formula & space group & system & method & remark & result \\
\hline
wurtzite AlN with 50% Sc on the cation sublattice & - & (0001) thin film under -3% biaxial strain, one quasirandom Al$_{24}$Sc$_{24}$N$_{48}$ supercell, monodomain state & r²SCAN & not checked against measurements & elastic stiffness C$_{11}$ 298 GPa; elastic stiffness C$_{12}$ 163 GPa; elastic stiffness C$_{13}$ 139 GPa; elastic stiffness C$_{33}$ 202 GPa; elastic stiffness C$_{44}$ 84 GPa \\
w-InN & - & $\mathrm{P_{In}}$ center, q = +2, without phonon-carrier scattering, orientational average & PBEsol (partly with r²SCAN force constants) + T-matrix and Boltzmann transport & the same calculation in r2SCAN missed its lab check on dopants that give free carriers; the defect's scattering is probably a little low; the host's gap nearly or wholly closes in this functional & concentration of defects at which the phonon thermal conductivity at 300 K falls by 10% 4.6e+18 cm^-3; concentration of defects at which the phonon thermal conductivity at 300 K falls by 50% 8.9e+19 cm^-3 \\
addition channel of the gas-phase MoOCl$_4$ + BH$_3$ reaction leading to MoH(BH$_2$O)Cl$_4$ & - & - & PW6B95-D3(BJ)//ωB97X-D3(BJ) & not checked against measurements; a species has a lower, rearranged form & heat of reaction ΔH at 298 K -41.6 kJ/mol \\
InGaZnO4 & P2/m & Tc on Ga's site, with its cations ordered, in its lowest form at each charge & DD-r²SCAN & not checked against measurements & double donor level (1+/2+) above E$_v$ 2.40 eV; pressure coefficient of the (+2/+1) transition level relative to the valence band maximum -14 meV/GPa; pressure coefficient of the depth of the (+2/+1) charge transition level below the conduction band edge 37 meV/GPa \\
EI fragmentation HfO(OH) + e⁻ → [OH]⁺ + HfO + 2e⁻ (gas phase) & - & - & B2GP-PLYP-D3(BJ)//ωB97X-D3(BJ) & not checked against measurements & thermodynamic threshold energy at 0 K 17.62 eV \\
pseudomorphic Co film on Cu(110) & - & 2-monolayer film & r²SCAN+rVV10 & - & work function 4.31 eV; d$_{min}$ between first-ML atoms and substrate Cu 2.56 Å; first-layer Bader charge per atom 0.01 e; top-layer spin magnetic moment per atom (Hirshfeld, absolute value) 2.04 μB; ε$_d$ − E$_F$ (top layer) -1.85 eV \\
non-crystalline Si$_3$N$_4$ with 4.3 surface NH$_2$ and 4.3 surface NH per square nanometer & - & reaction Mo(PhEt)2 → Mo(PhEt)* + PhEt (Mo(PhEt)2 = bis(ethylbenzene)molybdenum) at a full inhibitor layer of acetylacetone (enol) (bound by Hacac + NH2* → C5H7O2* + NH3; 3.4 per nm²), less one molecule per cell,, slab cell with a surface area of 1.16 nm² & rev-vdW-DF2//r²SCAN+rVV10 & not checked against measurements; crowded by its periodic images; from a constrained structure, not a true saddle; its edge-sharing tetrahedra may be unusually reactive; one patch of a glass that a learned potential made; the slab has a lower form; the true top may be higher & ΔE‡ (from the adsorbed state) 3.49 eV \\
Re & P6$_3$/mmc & Ti diffusing by the vacancy mechanism, replacing rhenium, with a rhenium-site vacancy as its partner & r²SCAN & this method missed its lab check on differences between solutes & intrinsic diffusion activation energy (equilibrium vacancies) 4.61 eV; E$_a$ for diffusion at constant c$_v$ 1.36 eV \\